| compound | symmetry | system | method | result |
|---|---|---|---|---|
| monoclinic Fe3Co2Ni7 | C2, monoclinic | biaxially strained by +2% in the (001) plane, cell otherwise fixed | GGA-PBEsol | mean distance to the nearest neighbour 2.467 Å; shortest distance from Ni to its first shell of neighbours 2.470 Å; longest distance from Ni to its first shell of neighbours 2.528 Å |
| Ca2Ir3As4 | P4mm | +1.5% uniaxial strain along [001], other dimensions held | r²SCAN | mean distance to the nearest neighbour 2.602 Å; shortest distance from As to its first shell of neighbours 2.394 Å; longest distance from As to its first shell of neighbours 2.536 Å |
| Mg2CdS2Te | Cmc21 | +4.5% biaxial strain in the (001) plane, other dimensions held | HSE | mean distance to the nearest neighbour 2.599 Å; shortest distance from Te to its first shell of neighbours 2.863 Å; longest distance from Te to its first shell of neighbours 2.910 Å |
| monoclinic Li7Mn5O12 | P2/m, monoclinic | biaxially strained by -3% in the (100) plane, cell otherwise fixed | GGA-PBEsol | mean distance to the nearest neighbour 1.913 Å; shortest distance from Mn to its first shell of neighbours 1.863 Å; longest distance from Mn to its first shell of neighbours 1.945 Å |
| tetragonal Ba3SrMg4 | P4/mmm, tetragonal | uniaxial [001] strain of +3%, laterally clamped | r²SCAN | mean distance to the nearest neighbour 3.760 Å; shortest distance from Ba to its first shell of neighbours 3.817 Å; longest distance from Ba to its first shell of neighbours 4.510 Å |
| tetragonal Pt2Ag3 | I4/mmm, tetragonal | in the Pt2Pd3 lattice | GGA-PBEsol | mean distance to the nearest neighbour 2.743 Å; mean distance from the Ag site to its 12 nearest neighbours 2.751 Å |
| PbZnSSe | P63mc | on the lattice of HgZnSSe | HSE | mean distance to the nearest neighbour 2.394 Å; mean distance from the Pb site to its 4 nearest neighbours 2.706 Å |
| orthorhombic Pb4SSeTe2 | Imma, orthorhombic | under +1.5% shear between [010] and [001] | r²SCAN | mean distance to the nearest neighbour 3.097 Å; shortest distance from S to its first shell of neighbours 3.040 Å; longest distance from S to its first shell of neighbours 3.050 Å |